DFT results

initially bare Si(100), with buckled dimers (p(2×2)), after adding 13.5 F per nm², one impact of a neutral 25 eV Xe atom, incident along the normal, on a line that passes 0.72 Å from F 1.0 Å above the top and 1.81 Å from Si 0.2 Å below the top, slab at 0 K by RPBE on r2SCAN geometries (remark: not checked against measurements; a longer run might end differently; one trajectory, not a mean) => energy of the relaxed post-impact slab and all outgoing species at rest, relative to the initial slab plus the isolated projectile 3.81 eV